Computed values

r²SCAN run on iron cobalt tin nitride FeCo2SnN in P4/mmm, #123 finished: field gradient Vzz (Sn) = 2.32 ×10²¹ V/m², field gradient's asymmetry (Sn) = 0.00, field gradient Vzz (N) = -0.51 ×10²¹ V/m², field gradient's asymmetry (N) = 0.00, quadrupole coupling size (N) = 0.253 MHz, highest NQR line (N) = 0.190 MHz
r2SCAN+rVV10 run on Sr-Pd-Au compound Sr4PdAu in C2/c, #15 finished: field gradient Vzz (Pd) = 0.78 ×10²¹ V/m², field gradient's asymmetry (Pd) = 0.95, quadrupole coupling size (Pd) = 12.5 MHz, highest NQR line (Pd) = 3.33 MHz
r2SCAN+rVV10 run on In-Bi compound InBi2 in P2_1/m, #11 finished: field gradient Vzz (In) = 6.76 ×10²¹ V/m², field gradient's asymmetry (In) = 0.93, quadrupole coupling size (In) = 126 MHz, highest NQR line (In) = 19.5 MHz
r²SCAN run on Y-Co-Sn compound Y3Co2Sn3 in Cmcm, #63 finished: field gradient Vzz (Co) = 4.48 ×10²¹ V/m², field gradient's asymmetry (Co) = 0.47, quadrupole coupling size (Co) = 45.5 MHz, highest NQR line (Co) = 9.51 MHz
r2SCAN+rVV10 run on C14H26NiO6 in P-1, #2 finished: field gradient Vzz (Ni) = 5.69 ×10²¹ V/m², field gradient's asymmetry (Ni) = 0.34, quadrupole coupling size (Ni) = 22.3 MHz, highest NQR line (Ni) = 11.3 MHz
r²SCAN run on HgNaAsO4 in Cmcm, #63 finished: field gradient Vzz (Na) = -0.60 ×10²¹ V/m², field gradient's asymmetry (Na) = 0.91, quadrupole coupling size (Na) = 1.52 MHz, highest NQR line (Na) = 0.858 MHz, field gradient Vzz (As) = -5.75 ×10²¹ V/m², field gradient's asymmetry (As) = 0.97
r2SCAN+rVV10 run on strontium aluminum arsenide Sr3Al2As4 in Pnnm, #58 finished: field gradient Vzz (Al) = -1.04 ×10²¹ V/m², field gradient's asymmetry (Al) = 0.57, quadrupole coupling size (Al) = 3.69 MHz, highest NQR line (Al) = 1.05 MHz
r2SCAN+rVV10 run on RhTiTe4 in C2/m finished: field gradient Vzz (Rh) = 3.66 ×10²¹ V/m², field gradient's asymmetry (Rh) = 0.07, field gradient Vzz (Ti) = -3.93 ×10²¹ V/m², field gradient's asymmetry (Ti) = 0.12, quadrupole coupling size (Ti) = 23.5 MHz, highest NQR line (Ti) = 5.02 MHz